r2SCAN+rVV10 run on Na2ZrBr6 (#162) finished: depth of the monolayer conduction band minimum below the vacuum level = 4.36 eV, monolayer thickness between outermost atomic centers = 3.09 Å, lattice strain on going from bulk to free-standing monolayer = 0.4 %, bulk interlayer spacing = 6.29 Å, shortest interatomic distance between layers = 3.86 Å
r2SCAN with HSE06 band edges run on Ba3Sc(CO3)F7 (#63), chlorine-on-oxygen substitution (ClO), 8g site at (0.1, 0.59, 0.25) (remark: further charges may be stable) finished: zero-phonon line energy E_ZPL for capture of a hole by the defect with charge -1 = 3.58 eV, E_rel (h⁺ capture at q = -1) = 2.54 eV, average phonon energy for hole capture in charge state -1 = 63 meV, ΔEb (classical, nonradiative hole capture, q = -1) = 0.11 eV, PL peak position for radiative hole capture by the -1 charge state = 1.04 eV, emission linewidth at room temperature for hole capture by the -1 charge state = 1.03 eV